According to rigid-ion Morse (force field), Mg$_4$GeSiO$_8$ (#156) has an elastic constant C44 of 59.35 GPa, a Poisson's ratio (Hill average) of 0.304, a longitudinal speed of sound in a polycrystal of 7.094 km/s, a transverse speed of sound in a polycrystal of 3.762 km/s and an elastic Debye temperature of 561.2 K. At the PET-OMAD-S (machine-learned potential) level, Al$_2$NAs (#115) shows a volume of 16 Å³ per atom. According to Buckingham (force field), TiO$_2$ (#154) has an energy relative to the P6422 structure of 0.00 meV/atom. According to GGA-PBE, AgTiCo6C2 (P4/mmm) (on the lattice of MgTiCo6C2) has a density of states within about 0.2 eV of the Fermi level of 0.759 states/eV per atom, a spin polarisation near the Fermi level of -53.87 % and a largest spin moment on one atom of 0.903 μB.